Calculated properties

NiSi2 (Fm-3m), fluorite-type structure, in tension along [100], other stresses relaxed by DFT-r2SCAN -> frequency of the softest non-translational phonon mode in a small supercell under 35% tensile strain (negative values denote imaginary modes) 1.39 THz, frequency of the softest non-translational phonon mode in a small supercell under 37.5% tensile strain (negative values denote imaginary modes) 1.04 THz
cubic zirconium nitride (Fm-3m), [1-10] shear on (110) at fixed hydrostatic p = 4 GPa, other σ_ij relaxed, σ and ε taken with respect to the unsheared state at p by DFT-r2SCAN -> lowest vibrational frequency of a small supercell strained 10.5% in shear (rigid translations removed, imaginary shown as negative) 2.50 THz
tetragonal tin (I4_1/amd), white-tin-type structure, (110)[001] shear, other stresses relaxed by DFT-r2SCAN -> lowest vibrational frequency of a small supercell strained 7% in shear (rigid translations removed, imaginary shown as negative) 0.79 THz
cubic ruthenium (Fm-3m), under uniaxial tension along [221], all other stress components relaxed by DFT-r2SCAN (remark: past the first instability in r2SCAN) -> frequency of the softest non-translational phonon mode in a small supercell under 5% tensile strain (negative values denote imaginary modes) -1.43 THz, frequency of the softest non-translational phonon mode in a small supercell under 7.5% tensile strain (negative values denote imaginary modes) -3.04 THz, frequency of the softest non-translational phonon mode in a small supercell under 12.5% tensile strain (negative values denote imaginary modes) -4.47 THz
hexagonal zinc oxide (P6_3mc), WZ, uniaxial strain ⊥ (11-20), laterally clamped by DFT-r2SCAN -> frequency of the softest non-translational phonon mode in a small supercell under 12% tensile strain (negative values denote imaginary modes) 2.29 THz, frequency of the softest non-translational phonon mode in a small supercell under 18% tensile strain (negative values denote imaginary modes) 1.99 THz
tetragonal niobium trialuminide (I4/mmm), D0₂₂, compression along [100] with every stress except the axial one relaxed by DFT-r2SCAN -> minimum phonon frequency over q-points commensurate with a small supercell at a compressive strain of 8% (excluding acoustic modes at Γ, imaginary given as negative) 3.86 THz, minimum phonon frequency over q-points commensurate with a small supercell at a compressive strain of 10% (excluding acoustic modes at Γ, imaginary given as negative) 2.78 THz